Computed values

transition-state theory on optB88-vdW//r²SCAN+rVV10 gives MoF6 adsorbed on a full inhibitor layer of pyridine (bound by pyridine → C5H4N* + ½ H2; 4.5 per nm²), less one molecule per cell, on bare TiN(100) slab (10 Pa gas pressure, 1.78 nm² cell) (remark: not checked against measurements; it binds more strongly between the inhibitors; its electronic state is in doubt; the adsorbed precursor is ionized, so this holds only at about one per cell; with estimated vibrations) a log10 of the equilibrium fractional coverage by the intact molecule at 400 °C, ignoring reactions of 0.0. transition-state theory on rev-vdW-DF2//r²SCAN+rVV10 predicts that the reaction Mo(C6H6)2 → C12H11Mo* + H* (by C-H scission) at a full inhibitor layer of bis(dimethylamino)dimethylsilane (bound by SiMe2(NMe2)2 → SiC6H17N2* + ½ H2; 2.0 per nm²) on Mo(110) (clean surface) (10 Pa gas pressure, 1.54 nm² cell) (remark: not checked against measurements; a structure isn't fully relaxed; an unconfirmed saddle; assumes that the H is carried off; the inhibitors move aside, over an unknown barrier; with estimated vibrations) has a log10 of the site-normalized net reaction rate in s⁻¹ at 150 °C, with competing channels neglected of -14.9, a log10 of the site-normalized net reaction rate in s⁻¹ at 250 °C, with competing channels neglected of -12.2 and a log10 of the site-normalized net reaction rate in s⁻¹ at 350 °C, with competing channels neglected of -10.3. optB88-vdW//rev-vdW-DF2 predicts that HCN(a) → CH(a) + N(a) on Al3Sc(111)-Al/Sc (remark: not checked against measurements) has a reaction energy with each species adsorbed separately of -0.65 eV. rev-vdW-DF2//r²SCAN+rVV10 gives the etch reaction HfO2(s) + 4 iPrOH(g) → Hf(OiPr)4(g) + 2 H2O(g) of HfO2 (bulk) (P21/c) (remark: only r2SCAN+rVV10 has a lab check's verdict) a net reaction energy per atom removed of 1.40 eV. hybrid DFT (HSE06) gives polar o-ZrO2 co-doped with cation-site Sc (6.25%) and anion-site F (3.12%) (cell and ions relaxed to zero stress, single Zr30Sc2O62F2 SQS cell, single-domain state, 1 along the long axis, 3 along P measured from the fluorite phase) (remark: not checked against measurements) an elastic stiffness constant C44 of 87 GPa, an elastic stiffness constant C55 of 80 GPa and an elastic stiffness constant C66 of 117 GPa. r²SCAN+rVV10 predicts that the reaction OH* + Si(OH)(OtBu)3 → C12H27O4Si* + H2O (Si(OH)(OtBu)3 = tris(tert-butoxy)(hydroxy)silane) on methylated a-SiO2 representing SiOCH, with surface densities of 2.8 nm⁻² for Si-CH3 and 1.4 nm⁻² for OH (simulation cell cross-section 1.45 nm²) (remark: one patch of a glass that a learned potential made; the slab may have a lower form) has a q_Bader of the reacting Si atom at the transition state of 3.36 e and a q_Bader of the reacting H atom at the transition state of 0.64 e. r²SCAN+rVV10 gives butanal adsorbed on Si(100)-(2×1), with one H on each dimer atom (coverage 0.85 per nm², intact) (remark: at best metastable, as a reacted form is lower in r2SCAN+rVV10) a smallest interatomic distance between non-bonded adsorbate C and surface H atoms of 2.59 Å. scalar-relativistic LDA gives a two-atom system of uncharged Cr and Hf in free space (ΔE = E_pair − ΣE_atom, lowest electronic state identified) (remark: not checked against measurements; lacks spin-orbit coupling, which matters here) an interaction energy ΔE_int at 1.6 Å of 0.575 eV, an interaction energy ΔE_int at 1.8 Å of -2.552 eV and an interaction energy ΔE_int at 2 Å of -3.088 eV. DFT (r2SCAN) predicts that wurtzite Al0.75Sc0.25N with La on 16.7% of the cation sites ((0001) film at -3% biaxial strain, one quasi-random Al28Sc12La8N48 cell) (remark: not checked against measurements) has a static dielectric constant perpendicular to c at fixed strain of 12.92 and an ε∥(0) for E ∥ c at fixed strain of 15.35. transition-state theory on rev-vdW-DF2//r²SCAN+rVV10 predicts that N,N-dimethylaniline adsorbed on bare Ru(0001) (1.01 nm² cell) (remark: this method missed its lab check on desorption) has an Arrhenius Ea for molecular desorption at 250 °C of 3.11 eV, a log10 of the molecular desorption rate constant in s⁻¹ at 150 °C of -17.1, a log10 of the molecular desorption rate constant in s⁻¹ at 250 °C of -9.9, a log10 of the molecular desorption rate constant in s⁻¹ at 350 °C of -5.2 and a log10 of the molecular desorption rate constant in s⁻¹ at 450 °C of -1.7. PBEsol ΔSCF on r²SCAN+rVV10 geometries gives a surface W atom (bonded to 10 W, and to C and S of the adsorbate; 0.1 Å above the adsorbate-free surface's top heavy atom) beside reacted thiophene (split into C4H4 (on W) and S (on W)) on bare W(110) slab (at a coverage of 0.88/nm²) (remark: its lab check passed, but had no case like this; other products may be lower) a binding energy of the W 4f7/2 photoemission line (zero at the Fermi level, calibrated using one measured line) of 31.31 eV and a W 4f7/2 CLS relative to the substrate component of -0.08 eV. ωB97M-V//r²SCAN+rVV10 gives Mo(CO)6 adsorbed on amorphous Si2N2O with 1.7 NH2, 3.4 OH and 3.4 NH per nm² (coverage 0.85 per nm², intact) (remark: not checked against measurements; one small patch, and a learned potential made the glass; the surface is metastable, as it has a lower form) an Ead (negative values indicate attraction to the surface) of -0.68 eV. r²SCAN ΔSCF on r²SCAN+rVV10 geometries gives a surface Co atom (bonded to 9 Co, and to C of the adsorbate; 0.2 Å above the adsorbate-free surface's top heavy atom; one of 2 alike) beside reacted W(CO)6 (split into C5O5W (on Co) and CO (on Co)) on bare Co(0001) (coverage 1.19 per nm²) (remark: its lab check passed, but had no case like this; its calibration, in a metal, may not carry over; other products may be lower; about the mean of a spin-split line) a binding energy of the Co 2p3/2 photoemission line (zero at the Fermi level, calibrated using one measured line) of 778.21 eV. LAK on r²SCAN geometries gives monoclinic β-Ga2O3 (C2/m) with 2.5% of the Ga atoms replaced by W (9.5×10²⁰ cm⁻³) (periodically repeated neutral dopants, site with 6 O neighbors, r2SCAN lattice constants of the pristine host, no SOC) (remark: the same calculation in HSE06 missed its lab check; dopant states pin the Fermi level, so the carrier count is an estimate) a ΔEBM (pristine host, rigid-band model, equal electron density) of 0.150 eV, an optical effective mass of the undoped host in the rigid-band approximation at the same electron concentration of 0.290 m0 and a rigid-band unscreened plasma energy of the pristine host at equal electron density of 0.425 eV. DFT (PBEsol) gives the point defect Mg_i in indium phosphide (InP) (in the lowest-lying minimum on its diffusion path) (remark: the same calculation in r2SCAN missed its lab check) a defect relaxation volume in charge state +2 at EF = E_VBM of 19.9 Å^3 and a relaxation volume ΔV_rel of the +2 charge state, Fermi energy at the conduction band edge of 45.6 Å^3. r²SCAN-D4//ωB97X-D3(BJ) gives the gas-phase dissociative electron attachment e⁻ + CrCp2 → CrCp + Cp⁻ (remark: not checked against measurements) a 0 K thermochemical threshold energy of 2.34 eV. HSE06 on r²SCAN geometries predicts that an O atom (bonded to 1 In, 1 Ga and 1 Zn; 1.98 Å from the defect) at interstitial H (charge +1; as a hydroxyl; nearest metals Zn at 2.3 Å, In at 2.5 Å, Zn at 2.8 Å, In at 2.9 Å and Zn at 3.1 Å) in a-InGaZnO4 obtained at a quenching rate of 270 K ps⁻¹ (remark: such values missed their lab check; a learned potential made the glass) has a ¹⁷O NMR quadrupolar coupling parameter C_Q of 5.03 MHz. r²SCAN+rVV10//rev-vdW-DF2 predicts that an overlayer of OH on Al-terminated Al3Ti(110) (cell cross-section 1.4 nm^2) (remark: not checked against measurements; the surface itself rearranges; lies above a mixture of thinner and denser layers in rev-vdW-DF2) has an average formation energy per adsorbate at a coverage of 6.4 nm⁻², relative to gas-phase H2O and H2 of -1.45 eV and an average formation energy per adsorbate at a coverage of 8.6 nm⁻², relative to gas-phase H2O and H2 of -1.46 eV. RPBE//rev-vdW-DF2 predicts that MoSi2-type Ti2Zn (I4/mmm) (remark: not checked against measurements) has a free energy of formation at 200 °C from harmonic phonons of -0.141 eV per atom, a free energy of formation at 300 °C from harmonic phonons of -0.139 eV per atom and a free energy of formation at 400 °C from harmonic phonons of -0.136 eV per atom. scalar-relativistic MP2 gives an isolated pair of neutral Ba and Ir atoms (lowest electronic state found, head-on collision, by centre-of-mass energy) (remark: not checked against measurements; less sure, as one determinant describes the pair poorly) a distance of closest approach at 1000 eV of 0.771 Å and a distance of closest approach at 3000 eV of 0.569 Å. DFT (LDA) gives polar orthorhombic (Pca21) Hf0.5Zr0.5O2 with La on 6.25% of the cation sites and compensating vacancies on 1.56% of the O sites ((001) film at -2% biaxial strain, one quasi-random Hf15Zr15La2O63 cell, single domain, axis 1 the long one and 3 along the polarization as counted from fluorite) (remark: not checked against measurements; functionals disagree widely) a piezoelectric stress constant e33 of -1.23 C m⁻². r²SCAN+rVV10 gives Ge-doped polar orthorhombic Hf0.5Zr0.5O2 (Pca2₁) with Ge on 6.25% of cation sites (zero external stress, single Hf15Zr15Ge2O64 SQS cell, lowest-lying free (unconstrained) switching path found, 32-f.u. cell) (remark: not checked against measurements; the saddle is unconfirmed) an energy barrier for polarization reversal of 15.5 meV per formula unit. hybrid DFT (HSE06) gives the point defect Be_i in β-gallium(III) oxide (in the lowest-lying minimum on its diffusion path) (remark: not checked against measurements) a defect relaxation volume in charge state +2 at EF = E_VBM of 3.8 Å^3 and a relaxation volume ΔV_rel of the +2 charge state, Fermi energy at the conduction band edge of 18.7 Å^3. r²SCAN-D4//ωB97X-D3(BJ) predicts that gaseous Ru(CO)(NH3) (name: ammine(carbonyl)ruthenium) (remark: not checked against measurements) has a vertical ionization energy of 6.85 eV, a vertical electron affinity EA_v of 0.76 eV, an electron affinity E(optimized neutral) − E(optimized anion) of 0.86 eV and an anion vertical electron detachment energy (VEDE) of 0.86 eV.